tin sesquiselenide (Sn$_{2}$Se$_{3}$) (C2/c, No. 15) / PET-OMat-S (machine-learned potential) / E$_{form}$ -0.28 eV/atom
CrPt$_{4}$ (I4/m, No. 87) / SevenNet-l3i5 (machine-learned potential) (remark: not the ground state) / Hill shear modulus 61.61 GPa / VRH Young's modulus 168.2 GPa / elastic stiffness constant C$_{11}$ 281.9 GPa / elastic stiffness constant C$_{12}$ 162.3 GPa / elastic stiffness constant C$_{13}$ 183.9 GPa / elastic stiffness constant C$_{33}$ 249.8 GPa
Mg2SnZnO4 (P2/m) / DFT-PBEsol / softest optical mode frequency at q = 0 (negative if unstable) -54.57 1/cm
CrGa$_{3}$ (I4/mmm, No. 139) / DFT-HSE06 (remark: not the ground state) / density of states N(E) averaged over approximately E$_{F}$ ± 0.2 eV 0.376 states/eV per atom / spin polarisation in the vicinity of the Fermi level 7.49 % / largest on-site spin moment 3.789 Bohr magnetons
IrNi$_{8}$ (I4/mmm, No. 139) / DFT-PBEsol / average volume per atom 10.9 Å³/atom
CaFeSi$_{2}$ (Cmcm, No. 63), at 5 GPa / DFT-r2SCAN / total magnetic moment per atom 0.00 μ_B/atom
C$_{6}$H$_{14}$O$_{5}$ (C2, No. 5), at 3 GPa / rVV10 (remark: without LO-TO splitting) / maximum zone-center phonon frequency (no LO-TO splitting) 3204 1/cm
CuInSn (P4/nmm) / DFT (LDA) / density of states N(E) averaged over approximately E$_{F}$ ± 0.4 eV 0.355 states/eV per atom
pentafluorophenylsilver (AgC$_{6}$F$_{5}$) (Cmcm, No. 63), +1.12% shear strain between [001] and [100] / G0W0+BSE (remark: doubtful: the k-points may have missed a band edge, or a crossing of bands) / E$_{b}$ (lowest direct exciton) 1.359 eV
MoAlGe (I4mm, No. 107) / DFT-HSE06 / calculated E$_{g}$ 0.00 eV
TaTiVZrS8 (P2/m) / vdW-DF2 / total magnetic moment per atom 0.15 μ_B/atom
CoAg$_{2}$PdIn$_{2}$ (P3m1, No. 156) / DFT-PBEsol / density of states N(E) averaged over approximately E$_{F}$ ± 0.2 eV 0.629 states/eV per atom / spin polarisation in the vicinity of the Fermi level -36.51 % / largest on-site spin moment 1.087 Bohr magnetons
Zr$_{4}$N (Pm$\bar{3}$m, No. 221) / WC / calculated E$_{g}$ 0.00 eV
lutetium tantalate (LuTaO$_{4}$) (I4$_{1}$/amd, No. 141) / DFT-HSE06 / calculated smallest direct gap 5.954 eV / median photon energy of the optical transitions 10.77 eV
V$_{2}$Fe$_{2}$Co$_{3}$ (R3m, No. 160) / DFT-r2SCAN / total magnetic moment per atom 1.44 μ_B/atom
SrLaF$_{5}$ (C2/c, No. 15) / DFT-r2SCAN / m$_{h}$* (harmonic average over directions) 2.531 m0
carbon ditelluride (CTe$_{2}$) (Cmce, No. 64) / rev-vdW-DF2 / median photon energy of the optical transitions 1.791 eV
Cd$_{2}$Hg$_{2}$SSe$_{3}$ (P3m1, No. 156) / DFT-r2SCAN (remark: doubtful: the gap is so narrow that the bands may be crossed or inverted) / calculated smallest direct gap 0.065 eV
La$_{4}$Zn$_{3}$Cu (Pmm2, No. 25) / PET-OMat-S (machine-learned potential) / Hill shear modulus 9.68 GPa / VRH Young's modulus 26.81 GPa / isotropic Poisson ratio (VRH) 0.386 / longitudinal sound velocity v$_{l}$ (polycrystalline) 2.852 km s⁻¹ / transverse sound velocity v$_{t}$ of the polycrystalline aggregate 1.230 km s⁻¹ / Debye temperature derived from elastic moduli 138.8 K
Mg$_{2}$MoO$_{4}$ (C2/c, No. 15) / DFT-PBEsol / conduction-band effective mass 1.03 m0
ordered TiS$_{0.8}$Se$_{1.2}$ (C2/m, No. 12) / r²SCAN+D3(BJ) / calculated density 4.489 g cm⁻³ / mean nearest-neighbour (NN) spacing 2.461 Å / cell length a 13.33 Å / unit-cell parameter b 3.479 Å / c-axis length 13.43 Å / angle between the a and c axes of the conventional cell 90.93 degrees
Al$_{2}$Ga$_{2}$N$_{2}$PAs (Amm2, No. 38), Amm2 order with 50% unlike pairs / MACE-MPA-0 (machine-learned potential) (remark: doubtful: it relaxed to a cell whose proportions differ from the given one's by over 8%) / average volume per atom 15.8 Å³/atom
Al$_{5}$N$_{3}$PAs (Imm2, No. 44) / DFT-r2SCAN / average volume per atom 14.0 Å³/atom
TiMn2Fe5 (I4/mmm) / DFT (LDA) / density of states N(E) averaged over approximately E$_{F}$ ± 0.2 eV 1.230 states/eV per atom / spin polarisation in the vicinity of the Fermi level -22.33 % / largest on-site spin moment 0.830 Bohr magnetons